Calculated properties

Formula, Symmetry, Case, experiment, Functional, Remark, Result
FeAu2In2, P-3m1, -, -, PET-OMat-S (machine-learned potential), -, Hill-averaged shear modulus G_H 9.92 GPa; Young's modulus (Voigt–Reuss–Hill average) 28.55 GPa; second-order elastic constant C11 104.9 GPa; second-order elastic constant C12 79.28 GPa; second-order elastic constant C13 55.31 GPa; second-order elastic constant C33 108.6 GPa
orthorhombic Cu2HgGeS2Se2, Fmm2, -, -, SevenNet-0 (machine-learned potential), -, Hill-averaged shear modulus G_H 16.98 GPa; Young's modulus (Voigt–Reuss–Hill average) 46.55 GPa; isotropic Poisson ratio (VRH) 0.370; polycrystalline longitudinal sound velocity 3.764 km s⁻¹; polycrystalline shear wave velocity 1.708 km s⁻¹; θ_D from the mean sound velocity 204.0 K
UHf2O6, C2/m, -, -, MACE-MPA-0 (machine-learned potential), -, Hill-averaged shear modulus G_H 53.53 GPa; Young's modulus (Voigt–Reuss–Hill average) 142.5 GPa; isotropic Poisson ratio (VRH) 0.331; polycrystalline longitudinal sound velocity 4.898 km s⁻¹; polycrystalline shear wave velocity 2.462 km s⁻¹; θ_D from the mean sound velocity 337.6 K
fcc argon, Fm-3m, -, "shear modulus = 1 GPa (solid, 76.8 K, Hill average of single-crystal elastic constants), Young's modulus = 2.6 GPa (solid, 76.8 K, Hill average of single-crystal elastic constants), C11 = 4.39 GPa (solid, single crystal, extrapolated to 0 K), C12 = 2.39 GPa (fcc, 10 K), C44 = 2.25 GPa (fcc, 10 K), Poisson's ratio = 0.25 (solid, 0 K, sonic)", PET-OMat-S+D3(BJ) (machine-learned potential), -, Hill-averaged shear modulus G_H 1.47 GPa; Young's modulus (Voigt–Reuss–Hill average) 3.79 GPa; second-order elastic constant C11 4.28 GPa; second-order elastic constant C12 2.45 GPa; second-order elastic constant C44 2.01 GPa; isotropic Poisson ratio (VRH) 0.293
Zr5NbSi4, P4/m, -, -, PET-OMAD-S (machine-learned potential), -, Hill-averaged shear modulus G_H 76.43 GPa; Young's modulus (Voigt–Reuss–Hill average) 191.4 GPa; second-order elastic constant C11 237.8 GPa; second-order elastic constant C12 79.22 GPa; second-order elastic constant C13 88.51 GPa; second-order elastic constant C33 179.3 GPa
trigonal RePtS3Se, P3m1, -, -, rVV10, doubtful: the cell is unstable against strain in DFT, Hill-averaged shear modulus G_H 21.39 GPa; Young's modulus (Voigt–Reuss–Hill average) 55.91 GPa; second-order elastic constant C11 116.1 GPa; second-order elastic constant C12 66.52 GPa; second-order elastic constant C13 26.58 GPa; second-order elastic constant C33 42.64 GPa
tetragonal CrPt2Al, P4/mmm, on the lattice of CrPt2Ga, -, PET-OMat-S (machine-learned potential), -, Hill-averaged shear modulus G_H 73.50 GPa; Young's modulus (Voigt–Reuss–Hill average) 190.8 GPa; isotropic Poisson ratio (VRH) 0.298; polycrystalline longitudinal sound velocity 4.434 km s⁻¹; polycrystalline shear wave velocity 2.378 km s⁻¹; θ_D from the mean sound velocity 320.7 K
orthorhombic TiTaNb3, Fmm2, -, -, MACE-MPA-0 (machine-learned potential), -, Hill-averaged shear modulus G_H 16.09 GPa; Young's modulus (Voigt–Reuss–Hill average) 46.60 GPa; isotropic Poisson ratio (VRH) 0.448; polycrystalline longitudinal sound velocity 4.262 km s⁻¹; polycrystalline shear wave velocity 1.312 km s⁻¹; θ_D from the mean sound velocity 169.7 K